RPBE gives a Si dangling bond (backed by two Si and one O) near the interface of SiO2 on Si(001) (model 3) (0.7 Å into the Si from interface 2, total charge 0, reaction: Si-H → bare Si + H in a nearby bond) (remark: one path at one site in one model; the same calculation in HSE06 missed its lab check) a forward activation energy of 2.67 eV, a reverse reaction barrier of 0.67 eV and an E$_{FS}$ − E$_{IS}$ of 2.00 eV. r²SCAN gives a regular O atom near the interface of amorphous Al2O3 on β-Ga2O3(-201) (1.4 Å into the amorphous Al2O3 from interface 1, total charge +1, reaction: O-H → H on another O, sought towards the channel's middle) (remark: one path at one site in one model; not checked against measurements) a forward activation energy of 0.29 eV, a reverse reaction barrier of 0.50 eV and an E$_{FS}$ − E$_{IS}$ of -0.21 eV. LC-ωPBE predicts that an unsaturated bond on a Si atom bonded to three O atoms, close to the interface of SiO$_{2}$ on Si$_{0.75}$Ge$_{0.25}$(001) strained to match Si (3.6 Å into the amorphous SiO2 from interface 2, total charge 0, reaction: Si• + H2 → Si-H + H) (remark: one path at one site in one model; the same calculation in HSE06 missed its lab check) has a forward activation energy of 0.54 eV. r²SCAN+rVV10 gives the •Ga≡N3 defect near the interface of SiO$_{2}$ on polar-face Al$_{0.25}$Ga$_{0.75}$N (0.6 Å into the Al0.25Ga0.75N from interface 1, the metal face, (0001), of Al0.25Ga0.75N against SiO2, total charge 0, reaction: Ga• + H2 → Ga-H + H) (remark: one path at one site in one model; the H2 is bound to the site; the released atom ends up bonded, not free; not checked against measurements) a forward activation energy of 1.23 eV, a reverse reaction barrier of 1.06 eV and an E$_{FS}$ − E$_{IS}$ of 0.17 eV. HSE06 gives regular Hf-O bond near the a-HfO$_{2}$/a-SiO$_{2}$ interface (2.1 Å into the amorphous HfO2 from interface 1, total charge 0, reaction: Hf-O + H2 → Hf-H + H-O) (remark: one path at one site in one model; not checked against measurements) a forward activation energy of 1.87 eV, a reverse reaction barrier of 0.30 eV and an E$_{FS}$ − E$_{IS}$ of 1.57 eV. r²SCAN+rVV10 gives near-interface trivalent germanium (two Ge back bonds, one O back bond), HfO$_{2}$ on Ge(001) (0.4 Å into the Ge from interface 2, the lower (001) face of Ge against HfO2, total charge 0, reaction: Ge• + H2 → Ge-H + H) (remark: one path at one site in one model; the released atom ends up bonded, not free; the start is hardly a minimum; more than one step, with one saddle converged; not checked against measurements) a forward activation energy of 0.02 eV. LC-ωPBE gives near-interface trivalent germanium (two Ge back bonds, one O back bond), Al$_{2}$O$_{3}$ on Ge(001) (0.3 Å into the Ge from interface 2, the lower (001) face of Ge against Al2O3, total charge 0, reaction: Ge• + HF → Ge-F + H) (remark: one path at one site in one model; the released atom ends up bonded, not free; the start is hardly a minimum; not checked against measurements) a forward activation energy of 0.05 eV and an E$_{FS}$ − E$_{IS}$ of -0.07 eV. HSE06 predicts that an As dangling bond with one As, one Ga and one In back-bond near the Al$_{2}$O$_{3}$/As-terminated In$_{0.5}$Ga$_{0.5}$As(001) interface (1.3 Å into the In0.5Ga0.5As from interface 1, the upper As-terminated (001) face of In0.5Ga0.5As against Al2O3, total charge 0, reaction: As-H → bare As + H in a nearby bond) (remark: one path at one site in one model; the bonds that change differ from those named; a higher saddle may be missing; not checked against measurements) has a forward activation energy of 1.23 eV and a reverse reaction barrier of 0.78 eV.